Simulation summary

DFT-r2SCAN gives the (10-10) surface of V6Ga5 (P63/mmc) (ending in V over Ga) a work function φ of 3.96 eV.
DFT-r2SCAN gives CsCl-type CdLu(110) (Pm-3m) (outermost layer CdLu, subsurface CdLu) a work function φ of 3.89 eV.
DFT-r2SCAN gives the (111) surface of B2 MnZn (Pm-3m) (ending in Zn over Mn) a work function φ of 4.40 eV.
r2SCAN+rVV10 gives Bi<sub>4</sub>Y<sub>5</sub>Se(100) (I4/m) (outermost layer YSe, subsurface YBi) a work function φ of 2.84 eV.
DFT-r2SCAN predicts that Cu<sub>2</sub>Ti(001) (Cmcm) (outermost layer Cu2Ti, subsurface Cu2Ti) has a work function φ of 4.58 eV.
DFT-r2SCAN predicts that Mo<sub>5</sub>Ge<sub>3</sub>(110) (I4/mcm) (outermost layer 2 Mo, subsurface Ge) has a work function φ of 4.45 eV.
DFT-r2SCAN gives GaRhFeHf(111) (F-43m) (outermost layer Hf, subsurface Rh) a work function φ of 3.14 eV.
DFT-r2SCAN predicts that Bi<sub>2</sub>Pd<sub>3</sub>S<sub>2</sub>(211) (I2<sub>1</sub>3) (outermost layer Pd, subsurface S) has a work function φ of 4.66 eV.
r2SCAN+rVV10 gives SnHgAg<sub>2</sub>Te<sub>2</sub>Se<sub>2</sub>(010) (Fmm2) (outermost layer Ag<sub>2</sub>Te<sub>2</sub>, subsurface HgSnSe<sub>2</sub>) a work function φ of 5.34 eV.
DFT-r2SCAN predicts that Cr<sub>5</sub>Ge<sub>3</sub>(110) (I4/mcm) (outermost layer 2 Ge, subsurface Cr<sub>2</sub>Ge) has a work function φ of 4.80 eV.
DFT-r2SCAN gives Co<sub>2</sub>MoB<sub>4</sub>(011) (Immm) (outermost layer a half layer of Mo, subsurface Co) a work function φ of 4.45 eV.
DFT-r2SCAN predicts that V<sub>2</sub>AlO<sub>4</sub>(110) (I4<sub>1</sub>/amd) (outermost layer Al, subsurface V<sub>2</sub>O<sub>4</sub>) has a work function φ of 4.63 eV.
DFT-r2SCAN gives Sn<sub>4</sub>PtPdCa<sub>2</sub>(001) (Amm2) (outermost layer Ca, subsurface 2 Sn and Pd) a work function φ of 3.09 eV.
DFT-r2SCAN predicts that the (01-12) surface of Cr3N2 (R-3c) (ending in half a plane of Cr over N) has a work function φ of 3.90 eV.
DFT-r2SCAN gives Y<sub>4</sub>C<sub>5</sub>(010) (Pbam) (outermost layer Y, subsurface C and Y) a work function φ of 3.05 eV.
DFT-r2SCAN predicts that Ga<sub>2</sub>Au<sub>2</sub>ZrHf(10-10) (P-6m2) (outermost layer 2 Au, subsurface HfZr) has a work function φ of 5.04 eV.
DFT-r2SCAN predicts that Ir<sub>2</sub>LaB<sub>2</sub>C(112) (I4/mmm) (outermost layer B, subsurface LaIr<sub>2</sub>C) has a work function φ of 4.04 eV.
DFT-r2SCAN predicts that ZnCr<sub>3</sub>S<sub>6</sub>O<sub>24</sub>(01-12) (R3) (outermost layer a half layer of O, subsurface O) has a work function φ of 7.99 eV.
DFT-r2SCAN predicts that TiHf<sub>5</sub>N<sub>6</sub>(10-1) (C2/m) (outermost layer TiHf5N6, subsurface TiHf5N6) has a work function φ of 2.18 eV.
DFT-r2SCAN gives Al<sub>7</sub>CuLa<sub>2</sub>(100) (P4mm) (outermost layer LaCuAl<sub>3</sub>, subsurface LaAl<sub>4</sub>) a work function φ of 3.96 eV.
r2SCAN+rVV10 gives the (041) surface of AuTaTe5 (Cmcm) (ending in Te (out of TaTe) over Te, Te, Te, Ta (out of TaTe), AuTe (out of AuTe2) and TaTe) a work function φ of 4.82 eV.
DFT-r2SCAN gives the (100) surface of Co2MnAl (Fm-3m) (ending in MnAl over 2 Co) a work function φ of 3.73 eV.
DFT-r2SCAN predicts that CsCl-type AgMg(111) (outermost layer Ag, subsurface Mg) has a work function φ of 3.91 eV.
DFT-r2SCAN predicts that Ga<sub>4</sub>PdIr<sub>3</sub>Ca<sub>2</sub>(101) (P-4m2) (outermost layer a half layer of Ca, subsurface IrGa) has a work function φ of 3.45 eV.
DFT-r2SCAN predicts that IrTiGe(001) (Pnma) (outermost layer Ti, subsurface Ge) has a work function φ of 4.24 eV.
DFT-r2SCAN predicts that TiMgSc<sub>2</sub>(100) (P4/mmm) (outermost layer 2 Sc, subsurface MgTi) has a work function φ of 3.00 eV.
r2SCAN+rVV10 predicts that Bi<sub>2</sub>AgY(100) (P4/nmm) (outermost layer Bi2AgY, subsurface Bi2AgY) has a work function φ of 4.16 eV.
DFT-r2SCAN predicts that the (001) surface of NiPd3 (P4/mmm) (ending in Pd over Ni) has a work function φ of 4.84 eV.
DFT-r2SCAN predicts that the (110) surface of Ti4N5 (I4/m) (ending in half a plane of N over Ti and N) has a work function φ of 4.32 eV.
DFT-r2SCAN predicts that Ta<sub>2</sub>Ti<sub>2</sub>C<sub>3</sub>(001) (C2/m) (outermost layer Ti, subsurface C) has a work function φ of 3.24 eV.
DFT-r2SCAN predicts that AlTi<sub>6</sub>Si(10-10) (P-6m2) (outermost layer 2 Ti, subsurface TiSi) has a work function φ of 3.58 eV.
DFT-r2SCAN gives Os<sub>2</sub>La<sub>3</sub>O<sub>10</sub>(001) (C2/m) (outermost layer O, subsurface La) a work function φ of 3.66 eV.